Calculated properties

With PBEsol, we obtain for WRe3S4Te4 (R3m) an E_f of -0.45 eV atom⁻¹.
With PBEsol, we obtain for Rb₂VNbO₆ (Fm3̄m) (remark: doubtful) a me* of 0.37 m₀.
With PET-MAD-S 1.6 (machine-learned potential), we obtain for CdHgZn2S4 (P3m1) (-2% biaxial strain in the (0001) plane) an average volume per atom of 22.0 Å³ per atom.
With PBEsol, we obtain for HfRu₂MoO₈ (P2/m) an average volume per atom of 11.1 Å³ per atom.
Calculations on an atomically thin sheet of SnMgO₂ with LDA (remark: doubtful: it relaxed to a cell whose proportions differ from the given one's by over 8%) yield a me* of 0.73 m₀.
With MACE-MPA-0 (machine-learned potential), we obtain for ordered W₀.₅Mo₀.₅Zn₆ (R3̄m) ((0001)-plane biaxial strain: -4.5%, cell clamped out of plane) an energy relative to the unstrained structure of 74.06 meV/atom and a ⟨σ∥⟩ (tension positive) of -18.03 GPa.
Calculations on In₅GaP₆ (P3m1) ([0001] axis strained uniaxially by -1.5%) with SCAN yield a hole effective mass (harmonic mean over directions) of 0.187 m₀.
Calculations on CaZnO₂ (P4̄m2) ((001)-plane biaxial strain: +1.5%, cell clamped out of plane) with MACE-MPA-0+D3(BJ) (machine-learned potential) yield an energy relative to the unstrained structure of 6.192 meV/atom and a ⟨σ∥⟩ (tension positive) of 4.914 GPa.
With r²SCAN, we obtain for Co₂Ni₃Si₁₀ (Immm) ([100] axis strained uniaxially by +3%) (remark: doubtful: the average over energy may be far from the value at the Fermi level itself, and can even change the other way) a DOS within ~0.4 eV of EF of 0.157 states/eV per atom.
Calculations on NaAg2 (Fd-3m) (at 2.5 GPa) with MACE-MPA-0 (machine-learned potential) yield a shear modulus (VRH average) of 23.45 GPa, a Young's modulus (Voigt–Reuss–Hill average) of 61.16 GPa, a C11 of 74.29 GPa, a C12 of 40.91 GPa, a C44 of 29.45 GPa and a VRH Poisson's ratio of 0.304.
Calculations on Li₅Mn₃Si₂O₁₀ (P1) with PBE+U yield a maximum site-projected spin moment of 4.560 μB.
With Stillinger-Weber (force field), we obtain for an atomically thin sheet of WSeTe (ε_biax = +3% in plane) an energy relative to the unstrained structure of 22.59 meV/atom and an average in-plane stress (tensile positive) of 3.368 N/m.
With PBEsol, we obtain for Ni3Si (Pm-3m) a softest optical mode frequency at q = 0 (negative if unstable) of 208.8 cm⁻¹.
Calculations on ZrGeSi2O8 (C2) (-4.5% biaxial strain in the (100) plane) with PW91 (remark: doubtful) yield a hole effective mass (harmonic mean over directions) of 3.024 m₀.
Calculations on ordered Si₀.₁₂₅Ge₀.₈₇₅ (Pmm2) (sheared by +0.75% between the [100] and [010] axes) with LDA yield a calculated electronic band gap of 0.31 eV.
With MACE-MPA-0 (machine-learned potential), we obtain for ordered CdS₀.₈Se₀.₂ (Immm) a softest optical mode frequency at q = 0 (negative if unstable) of 33.19 cm⁻¹.